Calculated properties

CoNaSe₃Ti (P2₁/m) / DFT (r2SCAN) / distance to the next valence band of its spin: 0.16 eV
S₄TaW (Cmm2) / r2SCAN+rVV10 / interband ε2 (3 eV): 8.1 / interband ε2 (5 eV): 9.2
Cr₂Sb₃ (C2/m) / DFT (r2SCAN) / volume: 23.2 Å³ per atom
Ca₂IrSi₂ (P4/mbm) / DFT (r2SCAN) / mean interband ε2 from 800 to 2500 nm: 14
Fe3Au2 (I4/mmm) / DFT (r2SCAN) / states at Fermi level with spin-orbit coupling: 0.44 per eV per atom
SrCa2CrF8 (Pmmm) / hybrid DFT (HSE06) / sizes of the largest moments within atomic spheres (Cr): 3.33 μB
Al₄Ni₁₅Sb (P4/mmm) / DFT (r2SCAN) / states at the Fermi level: 0.53 per eV per atom
AgGa₃La₂ (P3m1) / DFT (r2SCAN) / interband ε2 (3 eV): 10 / interband ε2 (5 eV): 9.0
LaAu3Al (P63/mmc) / DFT (r2SCAN) / volume: 21.4 Å³ per atom
Lu₄O₉Sr₃ (R3) / DFT (r2SCAN) / elastic constant (C15): -4.2 GPa
CaCdCl₂H₂O₂ (P3m1) / r2SCAN+rVV10 / hole mass (in the ab plane): 2.5 m_e / hole mass (along c): 8.2 m_e
B₁₀CaH₄Li₄O₂₀ (Pnc2) / DFT (r2SCAN) / distance to the next valence band: 0.00 eV
Cl₁₆Cu₃Mn₅ (Cm) / r2SCAN+U / volume: 22.2 Å³ per atom
ZrS2Br2 (P-1) / r2SCAN+rVV10 / electrons per atom (filled shells, Zr 4d): 2.7 / electrons per atom (filled shells, S 3p): 4.2 / band centre from the valence band top (filled shells, S 3p): -3.17 eV / electrons per atom (filled shells, Br 4p): 5.3 / band centre from the valence band top (filled shells, Br 4p): -2.57 eV
Ti2Ta2Co (I4/mmm) / DFT (r2SCAN) / width of hyperbolic range: 0.00 eV / mean interband ε2 from 800 to 2500 nm: 42
Ba3MnSb2O9 (P-3m1) / r2SCAN+U / sizes of spin moments (with spin-orbit coupling, Mn): 4.19 μB